r2SCAN+rVV10 gives B1 F3 (#14) a me* at 6° from [101] of 0.63 m₀, an effective electron mass in the b direction of 0.64 m₀ and a me* at 20° from [10−1] of 0.70 m₀.

r2SCAN gives La4 Mg1 O13 Si3 (#173) an in-plane (ab) electron effective mass of 1.1 m₀ and a me* along c of 0.96 m₀.